DFT results

Within DFT-r2SCAN, Dy2MgRh (Fm-3m, #225) is found to have a formation enthalpy of -0.43 eV atom⁻¹.